First-principles data

methylated amorphous SiO2 with 2.8 × 10¹⁴ Si-CH3/cm² and 1.4 × 10¹⁴ OH/cm² (SiOCH model), reaction [C2H3O2]* + RuCpEt(CO)2 → [C2H3O2]Ru(C5H5)Et(CO)* + CO (RuCpEt(CO)2 = dicarbonyl(cyclopentadienyl)(ethyl)ruthenium) at a full inhibitor layer of acetic acid (bound by AcOH + OH* → C2H3O2* + H2O; 0.7 per nm²), supercell area of 1.45 nm²
functional: r2SCAN+rVV10
remark: an unconfirmed saddle; one patch of a glass that a learned potential made; the slab may have a lower form
transition-state Ru–O distance (reacting atoms): 2.55 angstrom
transition-state Ru–C distance (reacting atoms): 2.51 angstrom